{"formula": "cubic HfZn7", "sg": "Fm-3m", "xc": "HSE06", "density of states N(E) averaged over approximately EF ± 0.2 eV [states/eV per atom]": 0.433}
{"formula": "monoclinic Rb2SiF2Cl4", "sg": "C2/m", "xc": "SevenNet-0 (machine-learned potential)", "heat of formation [eV per atom]": -2.1}
{"formula": "rhombohedral ZnMg3S3Se", "sg": "R3m", "case": "in the unit cell of CdMg3S3Se", "xc": "PBEsol", "remark": "without LO-TO splitting", "highest Γ-point phonon frequency [cm-1]": 363}
{"formula": "MgSeO", "sg": "P213", "xc": "MS2", "remark": "doubtful: it includes the strain energy of another functional's geometry", "MgO2–MgSe2 mixing energy (Pa-3 endmembers as reference) [meV per atom]": 11.45}
{"formula": "NbVBr6", "sg": "I4/mmm", "xc": "r²SCAN", "remark": "doubtful: the result may have an error that comes from the set-up or the analysis", "maximum zone-centre phonon frequency ω_max of the modelled cell [cm-1]": 299.0}
{"formula": "monoclinic BaMgH2O2At2", "sg": "Cm", "xc": "PBEsol", "bulk modulus B0 [GPa]": 23}
{"formula": "orthorhombic KLaTi2O6", "sg": "Imm2", "xc": "BEEF-vdW", "heat of formation [eV per atom]": -3.1}
{"formula": "tetragonal Tl2At3", "sg": "I41/amd", "xc": "PET-MAD-S 1.6 (machine-learned potential)", "isotropic shear modulus μ (Hill approximation) [GPa]": 6.64, "polycrystalline Young's modulus (Hill) [GPa]": 18.00, "elastic stiffness c11 [GPa]": 41.67, "elastic stiffness c12 [GPa]": 14.10, "elastic stiffness c13 [GPa]": 12.51, "elastic stiffness c33 [GPa]": 29.25}